Simulation summary

Q: What does DFT (LDA) give for the (11-20) Cd2KNaSb2 surface (P-3m1, No. 164) (7.2 Å film)?
A: The D(E) averaged from about 0.2 eV below to about 0.2 eV above EF is 0.069 states/eV per atom.

Task: estimate the hybrid DFT (HSE06) result for the (100) surface of Sc2SbSe (Pnma) (10.2 Å film).
Answer: D(E) averaged from about 0.2 eV below to about 0.2 eV above EF 0.458 states/eV per atom

Q: What does hybrid DFT (HSE06) give for AsAuSn (P3m1, No. 156)?
A: The D(E) averaged from about 0.2 eV below to about 0.2 eV above EF is 0.403 states/eV per atom and the Fermi velocity averaged over the Fermi surface is 10.43 10⁵ m/s.

Task: estimate the DFT (r2SCAN) result for the (110) surface of ErTl (Pm-3m) (10.6 Å film) (remark: doubtful: the cells may be in different spin or electronic states, so their differences needn't come from the stated change).
Answer: D(E) averaged from about 0.2 eV below to about 0.2 eV above EF 1.886 states/eV per atom, spin polarization ratio near the Fermi energy -66.60 % and maximum local spin moment 2.709 μ_B

Task: estimate the DFT (PBEsol) result for the (010) Au3In2Sb surface (Cmcm, No. 63) (11.1 Å film) (remark: doubtful).
Answer: D(E) averaged from about 0.2 eV below to about 0.2 eV above EF 0.479 states/eV per atom

Task: estimate the DFT (r2SCAN) result for the (10-10) Ni5Pd surface (P-3m1, No. 164) (4.4 Å film).
Answer: D(E) averaged from about 0.2 eV below to about 0.2 eV above EF 1.070 states/eV per atom, spin polarization ratio near the Fermi energy -73.16 % and maximum local spin moment 1.040 μ_B

Task: estimate the DFT (PBEsol) result for a (11-20) film of HfN (about 8 Å thick, with Zr for the outermost Hf).
Answer: D(E) averaged from about 0.2 eV below to about 0.2 eV above EF 0.367 states/eV per atom

Q: What does LDA+SOC give for L21 CeCu2In?
A: The D(E) averaged from about 0.2 eV below to about 0.2 eV above EF is 1.474 states/eV per atom and the maximum local spin moment is 0.030 μ_B.
In experiments on it, the ordered moment is 0.1 μB (for Ce).

Task: estimate the optPBE-vdW result for ordered Sn0.5Ge0.5 (Pmma, No. 51).
Answer: D(E) averaged from about 0.2 eV below to about 0.2 eV above EF 0.097 states/eV per atom

Task: estimate the TM result for the (101) Al4AuPd surface (P4/mmm, No. 123) (10.3 Å film).
Answer: D(E) averaged from about 0.2 eV below to about 0.2 eV above EF 0.393 states/eV per atom

Task: estimate the DFT (r2SCAN) result for a (0001)-cut slab of RuV2 (about 13 Å thick ({111} on the underlying cubic axes)).
Answer: D(E) averaged from about 0.2 eV below to about 0.2 eV above EF 0.848 states/eV per atom

Q: What does r2SCAN+SOC give for the (100) Ir2LaSbSn surface (P4/nmm, No. 129) (4.4 Å film) (remark: doubtful)?
A: The D(E) averaged from about 0.2 eV below to about 0.2 eV above EF is 0.439 states/eV per atom.

Q: What does hybrid DFT (HSE06) give for the (110) surface of HfPd4Zn5 (P4/mmm) (8.7 Å film)?
A: The D(E) averaged from about 0.2 eV below to about 0.2 eV above EF is 0.412 states/eV per atom.

Task: estimate the HISS result for the (110) AuIn3Ti4 surface (P4/mmm, No. 123) (6.2 Å film).
Answer: D(E) averaged from about 0.2 eV below to about 0.2 eV above EF 0.616 states/eV per atom

Q: What does vdW-DF-cx give for the (10-10) CuIn3Ir2Mg3 surface (P-62m, No. 189) (13.2 Å film) (remark: doubtful)?
A: The D(E) averaged from about 0.2 eV below to about 0.2 eV above EF is 0.390 states/eV per atom.

Q: What does hybrid DFT (HSE06) give for the (11-20) palladium monotelluride surface (R3m, No. 160) (22.1 Å film)?
A: The D(E) averaged from about 0.2 eV below to about 0.2 eV above EF is 0.293 states/eV per atom.